scalar-relativistic r²SCAN predicts that a single gas-phase pair of neutral Cr and Os atoms (spin treatment: unrestricted, state: lowest found) has a number of spin-up minus spin-down electrons with the atoms 0.3 Å apart of 4, a number of spin-up minus spin-down electrons with the atoms 0.35 Å apart of 4, a number of spin-up minus spin-down electrons with the atoms 0.4 Å apart of 0.00, a number of spin-up minus spin-down electrons with the atoms 0.45 Å apart of 2, a number of spin-up minus spin-down electrons with the atoms 0.5 Å apart of 4 and a number of spin-up minus spin-down electrons with the atoms 0.6 Å apart of 4.